Computed values

the orthorhombic W3Ta(0 1 0) surface (Immm) (4.5 Å film) was studied in DFT-LDA, where its workfunction equals 4.56 eV.
the trigonal Ti4CP2N(11-20) surface (P-3m1) (6.3 Å film) was studied in r²SCAN, where its mean distance to the closest neighbouring atom equals 2.138 Å, its film thickness measured between the outermost atomic centers equals 5.341 Å and its minimum nearest-neighbour distance equals 2.010 Å.
Within r²SCAN, neutral interstitial aluminum (Al_i) in trigonal Al2Zr3HfC2 (P3m1) (32-atom cell) is found to have a largest atomic shift in the host crystal of 0.918 Å.
Within GGA-PBEsol, a neutral W vacancy in Nb6WRh (I4/mmm) (32-atom cell, from the pure elements) is found to have an energy of formation of 2.36 eV.
Within SevenNet-l3i5 (machine-learned potential), tetragonal ZnAgPO4 (I-4) is found to have a shear modulus (VRH average) of 17.34 GPa, a polycrystalline Young's modulus (Hill) of 48.09 GPa, a second-order elastic constant C11 of 97.15 GPa, a second-order elastic constant C12 of 55.19 GPa, a second-order elastic constant C13 of 63.50 GPa and a second-order elastic constant C33 of 80.86 GPa.
Within r²SCAN, tetragonal Ni2PdPt3Fe6 (P4/mmm) is found to have a bulk modulus B of 199 GPa.
A gallium atom occupying an aluminum lattice site (Ga_Al) (next to 2 Ir and 6 Rh) in monoclinic Al6Rh5Ir (C2/m) (1 in 18) was studied in r²SCAN, where its average DOS within approximately ±0.4 eV of the Fermi level equals 0.318 states/eV per atom.
Within GGA-PBEsol, LiScZrCoCu2Al3 (Pm) is found to have an average DOS within approximately ±0.4 eV of the Fermi level of 0.720 states/eV per atom.
An iridium atom occupying a cadmium lattice site (Ir_Cd) in hexagonal CdTe (1 in 18) was studied in GGA-PBEsol (remark: doubtful: the moment doesn't fit the electron count, so bands are partly filled on this k-mesh), where its theoretical energy separation between the highest filled and lowest empty states equals 0.000 eV.
The neutral aluminum vacancy (V_Al) (site 2 of 2) in monoclinic Al2Ga6NP7 (Cm) (48-atom cell) was studied in r2SCAN+D3(BJ), where its theoretical energy separation between the highest filled and lowest empty states equals 0.000 eV.
Within MS1, double perovskite CoFeLa2O6 (R-3) (remark: doubtful: it includes the strain energy of another functional's geometry) is found to have a formation energy from the elements of -2.61 eV/atom.
hexagonal InZnMg (P-6m2) was studied in GGA-PBEsol, where its formation energy from the elements equals -0.02 eV/atom.